* protonolysis reaction Ti(CH3)Cl3 + (CH3)2NNH2 → Ti(CH3N(CH3)NH)(CH3)Cl2 + HCl in the gas phase: CCSD(T)//ωB97X-D3(BJ) (remark: the same calculation in ωB97M-V missed its lab check on transition metals' reaction enthalpies) enthalpy of reaction at 298 K 4.7 kJ/mol
* gas-phase oxidative addition Rh(C2H4)(acac) + N2H4 → Rh(C2H4)(acac)(NH2)2, acac: acetylacetonate: PW6B95-D3(BJ)//ωB97X-D3(BJ) (remark: the same calculation in ωB97M-V missed its lab check on transition metals' reaction enthalpies) enthalpy of reaction at 298 K -98.7 kJ/mol
* gas-phase ligand exchange NbH3Cp2 + Zn(C2H5)2 → NbH2(C2H5)Cp2 + ZnH(C2H5): PW6B95-D3(BJ)//ωB97X-D3(BJ) (remark: not checked against measurements) enthalpy of reaction at 298 K 44.0 kJ/mol
* gas-phase abstraction Ir(acac)(CO)2 + F → Ir(CH3C(O)CHC(CH2)O)(CO)2 + HF, acac: acetylacetonate: ωB97M-V//ωB97X-D3(BJ) (remark: this method missed its lab check on transition metals' reaction enthalpies) enthalpy of reaction at 298 K -165.6 kJ/mol, ΔG<sub>r</sub> at 1 bar and 100 °C -172.3 kJ/mol, ΔG<sub>r</sub> at 1 bar and 200 °C -174.5 kJ/mol, ΔG<sub>r</sub> at 1 bar and 300 °C -176.9 kJ/mol, ΔG<sub>r</sub> at 1 bar and 400 °C -179.3 kJ/mol